Calculated properties

Formula & Space group & Functional & Result \\
\hline
Na2MgNbS2F3 & P-6m2, #187 & r2SCAN & bulk modulus 73 GPa \\
Na3Te2I & P63/mmc & HSE06 & calculated least direct gap 1.49 eV \\
PbBi2O4 & R-3m & r2SCAN with the gap of HSE06, with independent particles & film's extinction coefficient k at 193 nm 1.29; film's refractive index n at 193 nm 1.99 \\
Na2LiTaNb2O6 & Cmcm, #63 & r2SCAN & free path beyond which half of the heat is carried at 300 K by the Boltzmann equation in r2SCAN 40.1 nm; mean lattice thermal conductivity with one isotope of each element at 300 K by the Boltzmann equation in r2SCAN 12.70 W/(m K); share of the heat-carrying phonons' scattering that is by four-phonon collisions at 300 K by the Boltzmann equation in r2SCAN 5.8 % \\